In3Ag2Co2Sb3 (#156) by r2SCAN+SOC -> electronic DOS in a window of about ±0.2 eV centered on the Fermi energy 0.503 states/eV per atom
ThSi2-type YSi2 (I41/amd) by DFT (LDA) -> electronic DOS in a window of about ±0.2 eV centered on the Fermi energy 0.396 states/eV per atom